linear response in PBEsol predicts that Zr2Nb3Se (P4/nmm) has an electron-phonon mass enhancement parameter λ of 1.03.
r²SCAN gives BaCd5Zn2 (Immm) an α_sol (flat surface) of 30 %, a −ε′/ε″ (532 nm) of 0.69, a reflectance at 532 nm of 66 %, a luminous transmittance in daylight (10 nm film) of 25 % and a polarization-dependent reflectance difference (532 nm) of 12 points.